Q: What does r²SCAN+rVV10 give for SiMe3(NMe2) adsorbed on GaN(0001), with three Cl for every four top Ga atoms (molecular adsorption, coverage 0.95 nm⁻²) (remark: the gap nearly closes, so it's sensitive to the cell and method; the slab has an unscreened polarization field)?
A: The smallest interatomic distance between non-bonded adsorbate N and surface Cl atoms is 3.21 Å.